DFT results

Task: estimate the HSE06 + spin-orbit coupling result for holes in K3Sb2(NO3)2F7 (C2/m) (remark: The holes are so heavy that they may hop rather than move in bands, which the calculation assumes).
Answer: S (300 K, doping 1e+18 cm⁻³) 730 μV K⁻¹, S (300 K, doping 1e+19 cm⁻³) 531 μV K⁻¹, S (300 K, doping 1e+20 cm⁻³) 332 μV K⁻¹ and S (300 K, doping 1e+21 cm⁻³) 122 μV K⁻¹